Q: What does r2SCAN meta-GGA give for the 12 O atoms (those within 4 Å of the defect) at an O vacancy (charge +2; the missing O was bonded to 2 In and 1 Zn; nearest metals Zn at 2.0 Å, In at 2.5 Å, In at 2.6 Å, Zn at 2.8 Å and Zn at 3.0 Å) in melt-quenched amorphous InGaZnO4 (quench rate 270 K/ps) (remark: not checked against measurements; a learned potential made the glass; includes a lasting rearrangement of the glass; without the cell's charged background, about 0.2 eV higher per unit of positive charge)?
A: The average initial-state O 1s core-level binding energy shift relative to the same atoms in the defect-free structure is 0.06 eV.